Within HSE06 ΔSCF on r²SCAN+rVV10 geometries, a surface Hf atom (bonded to 6 O, and to C of the adsorbate; 1.1 Å below the adsorbate-free surface's top heavy atom) beside intact adsorbed CO on surface-hydroxylated m-HfO₂(001) (7.6 OH_br/nm²) (at a coverage of 0.95/nm²) (remark: its lab check passed, but had no case like this; its calibration, in a metal, may not carry over; less sure for a transition metal in a compound) is found to have a Hf 4f7/2 binding energy (referenced to the vacuum level of the adsorbate-free surface, calibrated to one measured line) of 21.43 eV.